At the HSE06-D3//r2SCAN+rVV10 level, aniline adsorbed on GaN(10-10), with one OH on each top Ga and one H on each top N (molecularly adsorbed at 1.01 per nm²) (remark: not checked against measurements) shows an E_slab+ads − E_slab − E_ads,free of -0.83 eV.
According to rev-vdW-DF2, adsorbed Cl atom on the Si-terminated (011) surface of PtSi (cell axes b < a < c) carrying 15.8 preadsorbed Si per nm² (surface cell area 1.58 nm²) (remark: this method missed its lab check on clean surfaces; the surface itself rearranges; the layer rearranges into a lower form than its reference; the search may have missed a lower arrangement of the layer) has a chemisorption or physisorption energy (negative if bound) of -3.83 eV and a change in adsorption energy relative to the clean surface (positive = weaker binding) of -0.01 eV.
According to rev-vdW-DF2, CH₂CCH₂ on Si-terminated NiSi₂(111) with 5.2 preadsorbed CH₃ per nm² (surface cell area 1.15 nm²) (remark: this method missed its lab check on clean surfaces) has a chemisorption or physisorption energy (negative if bound) of -1.51 eV and a change in adsorption energy relative to the clean surface (positive = weaker binding) of 0.53 eV.
At the r2SCAN+rVV10//rev-vdW-DF2 level, Ti(CH3CH(CH3)O)4 adsorbed on Si-terminated C54-TiSi2(111) precovered with 7.7 Cl per nm² (surface cell area 1.82 nm²) (remark: the same calculation in rev-vdW-DF2 missed its lab check on clean surfaces; the surface itself rearranges; an adsorbed state may be short-lived; may include a further rebuilding of the surface) shows a chemisorption or physisorption energy (negative if bound) of -0.79 eV.